Simulation summary

## In4P2AsSb (Pmm2)
SevenNet-l3i5 (machine-learned potential) results
Voigt–Reuss–Hill shear modulus: 23.79 GPa
isotropic Young's modulus in the Voigt–Reuss–Hill (VRH) scheme: 61.02 GPa